{"compound": "amorphous HfO2 with 6.7 OH per nm², carrying the product of WCl5 → WCl4* + Cl*", "system": "H2 adsorbed, 1.19 nm² cell", "method": "r2SCAN+rVV10", "remark": "not checked against measurements; one patch of a glass that a learned potential made", "molecular adsorption energy (negative if bound) [eV]": -0.06}
{"compound": "TiN (100), bare", "system": "Mo(CO)6 adsorbed on a full inhibitor layer of trimethoxy(propyl)silane (bound by Si(nPr)(OMe)3 → SiC5H13O2* + CH3O*; 1.7 per nm²), 1.78 nm² of surface per supercell", "method": "transition-state theory on optB88-vdW//r2SCAN+rVV10", "remark": "not checked against measurements; with estimated vibrations", "Arrhenius E_des for intact molecular desorption at 250 °C [eV]": 0.71, "log10 of the rate coefficient for molecular desorption in s⁻¹ at 150 °C": 10.4, "log10 of the rate coefficient for molecular desorption in s⁻¹ at 250 °C": 12.1}
{"compound": "bare (111) face of copper", "system": "reaction Ru(PhEt)(Et-chd) → Ru(PhEt)* + Et-chd* (Ru(PhEt)(Et-chd) = (1-ethyl-1,4-cyclohexadiene)(ethylbenzene)ruthenium), 1.48 nm² of surface per supercell", "method": "RPBE//r2SCAN+rVV10", "remark": "r2SCAN+rVV10 missed its lab check on barriers; a higher saddle may lie on the way; its electronic state is in doubt; the path was followed in a higher electronic state; the saddle covers only part of the step; the saddle may be that of another motion", "E_TS − E_IS, with the adsorbed state as initial state (IS) [eV]": 1.46, "E_TS − E(separated reactants) [eV]": 2.14}
{"compound": "bare (0001) face of ruthenium", "system": "reaction Ru(tmm)(CO)3 → C7H5O3Ru* + H* (by C-H scission; Ru(tmm)(CO)3 = tricarbonyl(trimethylenemethane)ruthenium) at a full inhibitor layer of (3-aminopropyl)triethoxysilane (bound by APTES → SiC9H22NO3* + ½ H2; 1.3 per nm²), 1.57 nm² supercell, gas pressure 10 Pa", "method": "transition-state theory on rev-vdW-DF2//r2SCAN+rVV10", "remark": "not checked against measurements; with estimated vibrations", "activation energy of the reaction from the adsorbed state, from the local Arrhenius slope at 250 °C [eV]": 0.42, "log10 of the rate constant from the adsorbed state in s⁻¹ at 250 °C": 8.4, "log10(k_rev/s⁻¹) at 250 °C": 6.1, "log10 of the reaction probability per surface collision at 250 °C": -5.7}
{"compound": "bare (110) face of tungsten", "system": "reaction [C4H9S]* + AlMe2(OiPr) → Me* + [C4H9S]AlMe(OiPr) (AlMe2(OiPr) = isopropoxodimethylaluminium) at a full inhibitor layer of butanethiol (bound by BuSH → C4H9S* + ½ H2; 6.1 per nm²), 1.48 nm² of surface per supercell", "method": "optB88-vdW//r2SCAN+rVV10", "remark": "not checked against measurements; an inhibitor lifts off the surface, over an unknown barrier; from a constrained structure, not a true saddle", "E_TS − E(separated reactants) [eV]": 3.06, "E_TS − E_IS, with the adsorbed state as initial state (IS) [eV]": 3.57}
{"compound": "amorphous SiO2 with 4.1 OH/nm²", "system": "reaction C4H7O2* + H2 → nPrCOOH + H* at a full inhibitor layer of butanoic acid (bound by nPrCOOH + OH* → C4H7O2* + H2O; 3.4 per nm²), 1.45 nm² supercell, gas pressure 10 Pa", "method": "transition-state theory on HSE06-D3(BJ)//r2SCAN+rVV10", "remark": "r2SCAN+rVV10 missed its lab check on layers' densities and losses; a lower path may exist; one patch of a glass that a learned potential made; the saddle covers only part of the step; the slab has a lower form", "activation energy of the reaction from the adsorbed state, from the local Arrhenius slope at 250 °C [eV]": 1.52, "log10 of the rate constant from the adsorbed state in s⁻¹ at 250 °C": -4.9, "log10(k_rev/s⁻¹) at 250 °C": 4.4, "log10 of the reaction probability per surface collision at 250 °C": -17.3}